PBEsol run on Hf5BN4 (I4/m) finished: bulk modulus = 259 GPa
PBEsol run on Na2PbGeTe3Se (Cm, monoclinic) finished: bulk modulus = 24 GPa